A nanosheet of Bi$_{2}$SeTe$_{2}$ (2L, parallel, top-layer Te over bottom-layer Bi) was studied in vdW-DF-cx, where its ionization energy equals 5.21 eV.
A nanosheet of Ge$_{2}$SbBiSe$_{5}$ (two monolayers stacked with a 180° twist, selenium above deeper-lying selenium) was studied in RPBE (remark: doubtful), where its ionization energy equals 4.70 eV.
Within PBEsol+D3(BJ), a nanosheet of InS (indium monosulfide) (2L, θ = 180°, S-over-hollow registry) is found to have an ionization energy of 5.98 eV.
A nanosheet of GeBrI (2L, θ = 180°, I atop Br) was studied in DFT-PBE (remark: doubtful), where its ionization energy equals 6.38 eV.
Within PBE+D3(BJ), a nanosheet of CdCl$_{2}$ (cadmium chloride) (2L, parallel, top-layer Cl over bottom-layer Cd) is found to have an ionization energy of 7.99 eV.
Within hybrid DFT (HSE06), a sheet of WSSe (two layers, turned 180°, S over W) (remark: doubtful) is found to have an ionization energy of 4.74 eV.
A nanosheet of MoTe$_{2}$ (molybdenum ditelluride) was studied in DFT (LDA), where its ionization energy equals 5.07 eV.
Within r2SCAN+D3(BJ), a nanosheet of InGaSeTe (2L, θ = 180°, Te atop In) (remark: doubtful) is found to have an ionization energy of 5.92 eV.
Within PW91, a nanosheet of SnBiSbTe$_{4}$ (2L, parallel, top-layer Te over bottom-layer Bi) (remark: doubtful) is found to have an ionization energy of 4.70 eV.
Within PBE+D3(BJ), a nanosheet of ZrS$_{2}$ (zirconium disulfide) (two monolayers stacked with a 180° twist, sulfur above deeper-lying sulfur) is found to have an ionization energy of 6.35 eV.
A nanosheet of HfSe$_{2}$ (hafnium diselenide) (180°-twisted bilayer, Se-on-Se stacking) was studied in DFT (r2SCAN), where its ionization energy equals 5.79 eV.
Within DFT (LDA), a nanosheet of InGaSe$_{2}$ (180°-twisted bilayer, Se-on-Se stacking) (remark: doubtful) is found to have an ionization energy of 5.95 eV.
Within DFT (r2SCAN), a nanosheet of InGaS$_{2}$ (remark: doubtful) is found to have an ionization energy of 6.80 eV.
A nanosheet of CoBr$_{2}$ (cobalt(II) bromide) (parallel-stacked bilayer, Br on top of Br) was studied in rev-vdW-DF2, where its ionization energy equals 6.04 eV.
A nanosheet of BiSbSe$_{3}$ (two monolayers stacked with a 180° twist, selenium above deeper-lying selenium) was studied in r2SCAN+D3(BJ) (remark: doubtful), where its ionization energy equals 5.56 eV.
Within PBE+D3(BJ), a sheet of ZrSSe is found to have an ionization energy of 5.80 eV.
A nanosheet of SnS$_{2}$ (tin disulfide) (2L, parallel, top-layer S over bottom-layer Sn) was studied in optB88-vdW, where its ionization energy equals 6.94 eV.
Within r2SCAN+D4, a nanosheet of MgCl$_{2}$ (magnesium chloride) (2L, parallel, top-layer Cl over bottom-layer Mg) is found to have an ionization energy of 8.59 eV.
A nanosheet of MoS$_{2}$ (molybdenum disulfide) (180°-twisted bilayer, S-on-S stacking) was studied in DFT (LDA), where its ionization energy equals 5.91 eV.
Within HSE06@PBE, a nanosheet of Sb$_{2}$SeTe$_{2}$ (2L, parallel, top-layer Se over bottom-layer Te) (remark: doubtful) is found to have an ionization energy of 4.48 eV.
A nanosheet of WS$_{2}$ (tungsten disulfide) (parallel-stacked bilayer, S on top of S) was studied in LAK, where its ionization energy equals 5.66 eV.
A nanosheet of InTe (indium monotelluride) (parallel-stacked bilayer, Te on top of Te) was studied in DFT (r2SCAN), where its ionization energy equals 5.44 eV.
A nanosheet of Al$_{2}$SeS (2L, θ = 0°, Se-over-hollow registry) was studied in PBE+D3(BJ) (remark: doubtful), where its ionization energy equals 5.87 eV.
A sheet of SnO2 (two layers, turned 180°, O over Sn) was studied in r2SCAN+D3(BJ) (remark: doubtful), where its ionization energy equals 8.62 eV.
Within PBE+D3, a sheet of CdBr2 (two layers, turned 180°, Br over a deeper Br) is found to have an ionization energy of 7.18 eV.
A sheet of VTeSe was studied in PBE+D3(BJ) (remark: doubtful), where its ionization energy equals 4.87 eV.
A nanosheet of ScSbSeTe$_{2}$ (2L, parallel, top-layer Se over bottom-layer Te) was studied in PBE+D3(BJ) (remark: doubtful), where its ionization energy equals 5.62 eV.
A nanosheet of GaS (gallium(II) sulfide) was studied in HSE06+D3(BJ), where its ionization energy equals 6.86 eV.
A nanosheet of InGaO$_{2}$ (180°-twisted bilayer, O-on-O stacking) was studied in PBE+D3(BJ) (remark: doubtful), where its ionization energy equals 7.35 eV.
A nanosheet of CdI$_{2}$ (cadmium iodide) (2L, parallel, top-layer I over bottom-layer Cd) was studied in DFT (LDA), where its ionization energy equals 6.30 eV.
A sheet of PbI2 (two layers, parallel, I over I) was studied in r2SCAN+D3(BJ), where its ionization energy equals 6.47 eV.
A nanosheet of CdInAlS$_{4}$ (2L, θ = 0°, S aligned over a deeper S atom) was studied in HSE06@PBE (remark: doubtful), where its ionization energy equals 5.74 eV.